Calculated properties

At the PBEsol level, C15 lanthanum dialuminide shows a DOS within ~0.4 eV of EF of 0.590 states/eV per atom.
At the PBE level, a substitutional boron atom in a sheet of carbon (12.5% B) shows a work function of 5.4 eV.